- gaseous LaCp⁻, doublet, anion of: (cyclopentadienyl)lanthanum: ωB97X-D3(BJ) La Hirshfeld charge -0.48 e, Hirshfeld fragment charge of Cp -0.52 e, Hirshfeld spin population on the La atom 0.81, Hirshfeld spin on Cp 0.19
- clean W(110) surface, reaction Ru(C6H6)(chd) → C12H13Ru* + H* (by C-H scission; Ru(C6H6)(chd) = (benzene)(1,3-cyclohexadiene)ruthenium), 1.13 nm² surface unit cell, gas-phase pressure of 10 Pa: transition-state theory on rev-vdW-DF2//r²SCAN+rVV10 (remark: this method missed its lab check on sticking probabilities; crowded by its periodic images; the adsorbed molecule has a nearly broken bond) log10 of the net turnover frequency in s⁻¹ at 150 °C, neglecting competing reactions 1.2, log10 of the net turnover frequency in s⁻¹ at 250 °C, neglecting competing reactions 3.4, log10 of the net turnover frequency in s⁻¹ at 350 °C, neglecting competing reactions 4.1, log10 of the net turnover frequency in s⁻¹ at 450 °C, neglecting competing reactions 4.1
- saddle point for the gas-phase RhCl(PF3)2 + HCOOH → Rh(HCOO)(PF3)2 + HCl protonolysis reaction, on the singlet potential energy surface: ωB97X-D3(BJ) d(Rh–Cl) of the breaking bond 2.45 Å, Rh-Cl Mayer bond order (breaking bond) 0.48, d(H–O) of the breaking bond 1.46 Å, H-O Mayer bond order (breaking bond) 0.18, length of the forming Rh–O bond 2.08 Å, MBO of the forming Rh–O bond 0.40
- gaseous SeCl(NEtMe), name: chloro(ethylmethylamido)selenium: CCSD(T)//ωB97X-D3(BJ) (remark: not checked against measurements) first vertical ionization energy 8.68 eV, adiabatic EA (anion relaxes to weakly associated fragments) 1.67 eV, vertical detachment energy of the anion (weakly bound fragments) 4.19 eV
- Zn in place of one Ir atom 0.8 Å below the Si-terminated IrSi(011) surface, axes b < a < c: BEEF-vdW on rescaled rev-vdW-DF2 geometries (remark: the same calculation in rev-vdW-DF2 missed its lab check on pure metals; reference state: a whole plane shifted sideways, so it may depend on the slab's size) E_seg (vs. equivalent site 3.5 Å deep, negative when this site is preferred) -0.38 eV
- gaseous SnMe3(OAc), name: (acetato)trimethyltin: ωB97M-V//ωB97X-D3(BJ) (remark: the ion is at best metastable) proportion of Sn 5p character in the extra electron's orbital at the rearranged anion geometry 42 %, proportion of Sn 5s character in the extra electron's orbital at the rearranged anion geometry 21 %, proportion of C 2p character in the extra electron's orbital at the rearranged anion geometry 15 %, proportion of O 2p character in the extra electron's orbital at the rearranged anion geometry 10 %, proportion of H 1s character in the extra electron's orbital at the rearranged anion geometry 5 %, spatial extent (rms radius) of the excess-electron orbital in the anion at its rearranged geometry 2.2 Å
- MgO (space group Fm-3m), recoiling O atom, bonded to 6 Mg, 184-atom cell at 0 K, kicked about 3° off [100], 3° from pointing at a bonded neighbour, on a line that passes 0.1 Å from the Mg atom 2.1 Å ahead, one trajectory after a recoil of 106 eV: r²SCAN molecular dynamics distance of the primary knock-on atom (PKA) from its initial position at 2.52 fs 0.89 Å, distance of the primary knock-on atom (PKA) from its initial position at 3.83 fs 1.27 Å, distance of the primary knock-on atom (PKA) from its initial position at 5.47 fs 1.50 Å, distance of the primary knock-on atom (PKA) from its initial position at 8.35 fs 1.41 Å, distance of the primary knock-on atom (PKA) from its initial position at 12.19 fs 1.16 Å, distance of the primary knock-on atom (PKA) from its initial position at 18.81 fs 0.84 Å
- clean NiSi(010) (Pnma setting, b the shortest axis), Cl atom (in Cl4Si2; bonded to Si, and to Si of the surface) of reacted Si2Cl6 (split into Cl4Si2 (on Ni and Si) and 2 × Cl (on Si)), surface concentration Γ = 0.89 nm⁻²: r²SCAN+rVV10 (remark: the thin slab distorts; the surface is metastable, as it has a lower form; other products may be lower) length of the Cl–Si bond 2.27 Å, interatomic distance of the Cl-Si bond (adsorbate to substrate) 2.35 Å, height above the topmost non-hydrogen atom of the adsorbate-free surface 2.1 Å
- pseudomorphic Ni on Zn(0001): r²SCAN+rVV10 epitaxial strain vs. relaxed fcc (111) of the film material (tension > 0) 5.9 %
- wurtzite GaN with Gd on 8.33% of the cation sites, stress-free, one quasi-random Ga44Gd4N48 cell: GGA-PBEsol (remark: the same calculation in HSE06 missed its lab check; 4f levels left out) calculated bandgap (counting any defect levels) 1.83 eV
- NH2NH adsorbed on Mo(110) precovered with 1.7 (Cp) per nm², 1.75 nm² cell: optB88-vdW//rev-vdW-DF2 (remark: the same calculation in rev-vdW-DF2 missed its lab check on clean surfaces; the clean surface's cell may differ in width) adsorption energy relative to that on the clean surface (positive = destabilized) 0.24 eV
- TiCl4···HN(CH3)2 reactant complex on the gas-phase protonolysis pathway to Ti(N(CH3)2)Cl3 + HCl, singlet state: ωB97X-D3(BJ) S − ΣS(free reactants) at 298 K, 1 bar -165.2 J/(mol K), q_Hirshfeld (first reactant fragment) -0.22 e
- intermediate of the gas-phase reaction MoOF4 + Si(NH2)3 → MoF4 + Si(O)(NH2)3, doublet, with both the old and the new bonds; second reactant: a molecular model of a K centre, which is a threefold Si with an unpaired electron; surface modeled: silicon nitride: r²SCAN-D4//ωB97X-D3(BJ) (remark: not checked against measurements) ΔH_298 with respect to the isolated reactants -255.5 kJ mol⁻¹
- gas-phase reaction Zr(OMe)4 → ZrH(OMe)3 + HCHO: CCSD(T)//PBE0-D3(BJ) (remark: not checked against measurements) heat of reaction at 298 K (ΔH, negative if exothermic) 249.3 kJ mol⁻¹
- gaseous RuI2: PBE0-D3(BJ) (remark: spin-orbit coupling is treated only roughly) energy of the broken-symmetry triplet relative to the quintet 73.4 kJ/mol
- model SiOCH: methylated a-SiO2, 2.8 Si-CH3 nm⁻², 1.4 OH nm⁻², reaction [C4H9O3P]H* + Ru(EtCp)(dmpd) → [C4H9O3P]Ru(EtCp)* + Hdmpd (Ru(EtCp)(dmpd) = (2,4-dimethylpentadienyl)(ethylcyclopentadienyl)ruthenium) at a full inhibitor layer of butylphosphonic acid (bound by BuPO3H2 + OH* → PC4H10O3* + H2O; 0.7 per nm²), lateral cell area: 1.45 nm²: r²SCAN+rVV10 (remark: not checked against measurements; one patch of a glass that a learned potential made; the slab may have a lower form) reaction energy with the products still adsorbed, referenced to the separated reactants -0.27 eV, net reaction energy with reactants and products at infinite separation 0.74 eV